First-principles data

monoclinic HfO2 [P21/c], interstitial C, net spin 1 μB at charge +1 and 0 μB at charge 0 by r2SCAN meta-GGA (remark: this method missed its lab check) -> ε(+1/0) − E_v 2.88 eV, E_c − ε(+1/0) 1.70 eV